Computed values

VW2Nb2C5 (#156)
functional: PBEsol+DMFT
theoretical band gap: 0.00 eV

RbTlS5 (Cm)
functional: HSE
theoretical band gap: 2.38 eV

SnHg4Se3Te2 (#160)
functional: HSE
theoretical band gap: 0.00 eV

calcium disulphide (CaS2) (#71), on the lattice of BaS2
functional: GGA-PBEsol
theoretical band gap: 0.53 eV

CuIr2Sc3 (#65)
functional: r2SCAN+rVV10
theoretical band gap: 0.00 eV

V2B3 (#63), +2% biaxial strain in the (001) plane
functional: LDA
theoretical band gap: 0.00 eV

MoCu2Al (Cmmm)
functional: HSE
theoretical band gap: 0.00 eV

MoYN3 (#63)
functional: HSE
theoretical band gap: 1.55 eV

AlNb (#62)
functional: HSE
theoretical band gap: 0.00 eV

HfTi4ZrN6 (#156)
functional: HSE12
theoretical band gap: 0.00 eV

Ba2ReH7 (Cm)
functional: HISS+SOC
theoretical band gap: 2.64 eV

CaZr2TeO8 (Cmmm)
functional: HSEsol
theoretical band gap: 4.13 eV

GaIn3Te2SeS (#8)
functional: DD-RSH-CAM
theoretical band gap: 1.50 eV

Ta2O5 (Cmmm), +0.8% biaxial strain in the (010) plane
functional: LDA
theoretical band gap: 2.00 eV
measured: unstrained Ta2O5 (phase not stated): band gap = 4.0 eV

SrMnF6 (R-3m)
functional: N12
theoretical band gap: 2.11 eV

TiZrAs2 (#186)
functional: HSE
theoretical band gap: 0.00 eV